DFT results

atomic H adsorbed on amorphous Si3N4 with 4.3 NH2 and 4.3 NH per nm², coverage 0.86 per nm² | r2SCAN+rVV10 (remark: a self-trapped state could be lower; one small patch, and a learned potential made the glass; the surface is metastable, as it has a lower form) | d_min(H_ads-N_surf) 1.04 angstrom